DFT results

Rb2IrF6 (rubidium iridium fluoride) (P-3m1, #164), neutral fluorine vacancy defect, 27-atom cell, from the pure elements by SevenNet-l3i5 (machine-learned potential) → defect formation energy 3.6 eV
tungsten disulfide (WS2), nanosheet by GGA-PBE → conduction band minimum below the vacuum level 3.9 eV
Sn2Si3Ge (Cm, #8) by r2SCAN meta-GGA → ΔE_f 0.1 eV per atom
wurtzite boron phosphide (P6_3mc, #186), (10-10) facet, 13.8 Å film by GGA-PBEsol → ionization potential 4.9 eV
intermetallic MgAg2Al (Fm-3m, #225) by PBE+D3(BJ) (remark: doubtful: it includes the strain energy of another functional's geometry) → ΔE_f -0.2 eV per atom
MoSeTe (P6_3mc, #186) by rev-vdW-DF2 → ΔE_f -0.4 eV per atom
ordered Hf0.5Zr0.5, (11-20) surface slab, about 10 Å thick by GGA-PBE → electron work function 3.1 eV
TiSnTe4 (titanium tin telluride) (P2/m, #10), neutral titanium vacancy defect, 24-atom cell by DFT-LDA → DOS near E_F (about ±0.4 eV) 0.628 states/eV per atom
tetragonal palladium(II) fluoride, (001) facet, 8.7 Å film by GGA-PBE → γ_surf 0.6 J/m^2
Tl3AsSe3 (R3m), (11-20) surface, 9.7 Å film by HSE06@PBE → calculated bandgap energy 1.6 eV [measured: bulk Tl3AsSe3 (R3m): band gap 1.3 eV]
silver indium selenide (AgInSe2) (P4/nmm, #129), (100) facet, 5.9 Å film by PBEsol+D3(BJ) → calculated bandgap energy 0.0 eV [measured: bulk AgInSe2 (chalcopyrite, I-42d): band gap 1.24 eV]
rock salt lead selenide (Fm-3m, #225), (001) facet, 9.3 Å film by PET-OMAD-S (machine-learned potential) → γ_surf 0.3 J/m^2
CsVBr3 (cesium vanadium bromide) (P6_3/mmc, #194), (11-20) facet, 14.9 Å film by GGA-PBEsol (remark: not the ground state) → electron work function 3.0 eV
InGaAl2N4 (Pm), neutral In-on-Ga antisite, 32-atom cell by r2SCAN meta-GGA → avg. 1NN radial relaxation around the defect (+ outward, − inward) 0.154 Å, maximum host-atom displacement 0.162 Å
ordered W0.5Mo0.5Se2 (P-6m2, #187), neutral tungsten on the selenium site (next to 3 Mo), 24-atom cell, from the pure elements by GGA-PBEsol (remark: doubtful: it includes the strain energy of another functional's geometry) → defect formation energy 6.0 eV
MoO3, Ta substituting for Mo in a sheet, 25% Ta by GGA-PBEsol (remark: doubtful) → ionization potential 8.4 eV